compound  system  method  remark  net W atom uptake per ALD cycle at 300 °C [atoms/nm²]  net W atom uptake per ALD cycle at 400 °C [atoms/nm²]
thermal ALD of W on W(110) from WF6, then H2O  doses: 10 Pa for 2 s then 100 Pa for 10 s, with 5 s purges  a mean-field microkinetic model on RPBE//rev-vdW-DF2 (worse than guessing on published processes)  this model missed its lab check; saturation is unsure, as dense layers rebuild the surface; no growth of W, with solid W17O47 favoured; that may be false, as this functional puts deposition too far uphill  0.00  0.00